We ran transition-state theory on rev-vdW-DF2//r²SCAN+rVV10 on the etch step (*Si)2(*SiH)SnF + HF(g) → (*Si)2SnF2 + *SiH2 (HF breaking the Sn-Si dimer bond; Sn in place of the reacting Si atom) on silicon (100) surface in the 2×1 reconstruction with one hydrogen atom at each end of every dimer (periodic slab with a lateral area of 1.18 nm²) (remark: r2SCAN+rVV10 missed its lab check on barriers) and found that its log10(r/s⁻¹) for barrier crossing per vacant site from the gas at 1 Torr and 25 °C is -7.5, its log10(r/s⁻¹) for barrier crossing per vacant site from the gas at 1 Torr and 250 °C is -2.9, its log10(r/s⁻¹) for barrier crossing per vacant site from the gas at 1 Torr and 600 °C is -0.4, its log10 of the rate constant in s⁻¹ for reaction from the adsorbed state at 25 °C is -6.7, its log10 of the rate constant in s⁻¹ for reaction from the adsorbed state at 250 °C is 1.8 and its log10 of the rate constant in s⁻¹ for reaction from the adsorbed state at 600 °C is 6.3. When the etch step (*O)SiCl3 + HF(g) → *OH + SiCl3F(g) (HF breaking the last Si-O back bond; once the site has reacted with 2 HCl) on OH-terminated amorphous SiO2 (4.1 OH nm⁻²) (reacting Si: initial d(Si-O) = 1.61 Å, d(Si-Cl) = 2.01, 2.03, 2.04 Å, 1.61 Å bond broken, 1.45 nm² supercell) is calculated with transition-state theory on HSE06-D3(BJ)//r²SCAN+rVV10 (remark: r2SCAN+rVV10 missed its lab check on barriers; one patch of a glass that a learned potential made; one site of one small amorphous model; the surface is metastable, as it has a lower form), the log10(r/s⁻¹) for barrier crossing per vacant site from the gas at 1 Torr and 25 °C is -12.2, the log10(r/s⁻¹) for barrier crossing per vacant site from the gas at 1 Torr and 250 °C is -6.0, the log10(r/s⁻¹) for barrier crossing per vacant site from the gas at 1 Torr and 600 °C is -2.6, the log10 of the rate constant in s⁻¹ for reaction from the adsorbed state at 25 °C is -11.7, the log10 of the rate constant in s⁻¹ for reaction from the adsorbed state at 250 °C is -1.4 and the log10 of the rate constant in s⁻¹ for reaction from the adsorbed state at 600 °C is 4.1.